Computed values

With DFT-r2SCAN, we obtain for trigonal Y2GaSiI2 [P3m1, #156] a second-highest principal plasma energy divided by the highest of 1, an integrated solar absorptance A_sol of an optically flat surface of 62 %, a light transmittance τv of a layer of thickness 200 nm under daylight illumination of 1 %, a plasmonic quality factor −ε1/ε2 at 555 nm of 0.00, a reflectance at 555 nm of 33 % and a polarised reflectance contrast ΔR at 555 nm of 3 points.
Calculations on cubic Lu2ZnO4 [Fd-3m, #227] with DFT-r2SCAN yield a formation energy from the elements of -3.08 eV/atom.
Calculations on triclinic K6AlO3 [P-1, #2] with DFT-r2SCAN yield an energy width of the hyperbolic regime of 0.31 eV, a CIELAB chroma C*ab of 90, a lightness in CIE L*a*b* colour space of 86, a CIE a* of -2, a b* component in CIE L*a*b* color space of 90 and a minimum plasma energy over polarizations of 0.51 eV.
With DFT-r2SCAN, we obtain for PbHfO3 [R3c] a formation energy from the elements of -2.76 eV/atom.
Calculations on tetragonal HgCdSn2P4 [I-4, #82] (temperature: 300) with Boltzmann equation in r2SCAN+rVV10 yield an average lattice thermal conductivity at room temperature (r2SCAN+rVV10) of 4.8 W/mK, a smallest principal value of the lattice thermal conductivity tensor at room temperature from the Boltzmann transport equation with r²SCAN of 4.47 W/mK, a ratio of maximum to minimum directional lattice thermal conductivity at room temperature from the Boltzmann transport equation with the r2SCAN functional of 1.11, a r2SCAN Boltzmann-equation mean phonon linewidth relative to frequency at room temperature of 0.84 % and a fractional contribution of intermode tunnelling to κph at room temperature from the phonon Boltzmann equation in r2SCAN of 1.15 %.
Calculations on rhombohedral BaW6O12 [R-3, #148] (temperature: 300, grain: 50) with Boltzmann equation in r2SCAN yield a r2SCAN BTE lattice thermal conductivity at room temperature, averaged over x, y and z of 4.34 W/mK, a smallest principal value of the lattice thermal conductivity tensor at room temperature from the Boltzmann transport equation with r²SCAN of 3.76 W/mK, a ratio of maximum to minimum directional lattice thermal conductivity at room temperature from the Boltzmann transport equation with the r2SCAN functional of 1.46, a r2SCAN Boltzmann-equation mean phonon linewidth relative to frequency at room temperature of 1.27 %, a fractional contribution of intermode tunnelling to κph at room temperature from the phonon Boltzmann equation in r2SCAN of 4.13 % and a r²SCAN κl,avg at room temperature and grain size d = 50 nm of 2.2 W/mK.
Calculations on GeSi4Se4S2 [I-4m2] with DFT-r2SCAN yield an elastic shear modulus of 26 GPa and a tensile modulus of 64 GPa.
With strained cells' levels (r2SCAN, without spin-orbit coupling), we obtain for tetragonal Sr4PtBi2 [I-42d, #122] (temperature: 900, bands: hse06, carriers: electrons, doping: 19) a conduction-band deformation potential of 1.9 eV.